Formula; Symmetry; Functional; Result
Dy2 Rb3 Se6 Sm1; C2/m; r2SCAN+rVV10; "hole mass (along a) 0.52 m_e; hole mass (along b) 0.52 m_e; hole mass (normal to the ab plane) 3.4 m_e"
Ge1 Rb1; I4₁/acd; DFT-r2SCAN; "hole mass (in the ab plane) 1.1 m_e; hole mass (along c) 1.1 m_e"